Calculated properties

Calculations on Zr3W2 in I4/mmm (at the lattice parameters of Ta3W2) with r2SCAN meta-GGA yield a lowest optical phonon at the zone centre (negative if imaginary) of 69.47 cm⁻¹. Calculations on LaZrPt2Ge2 in P-3m1 with HSE06 hybrid DFT yield a lowest optical phonon at the zone centre (negative if imaginary) of -85.81 cm⁻¹.